First-principles data

hydroxylated α-Al2O3(0001) (15.3 bridging OH/nm²), band of the O-H stretch of hydrogen-bonded OH bonded to two Al (one mode per cell) at the reacting site before the step O-H* + O-SiMe2(NMe2)* → (O)2SiMe2* + HNMe2 (earlier: SiMe2(NMe2)2 binds at O-H and loses NMe2 as HNMe2), 1.4 nm² surface cell; DFT-PBEsol (remark: such values missed their lab check in r2SCAN+rVV10); harmonic vibrational wavenumber ν̃: 2925 cm⁻¹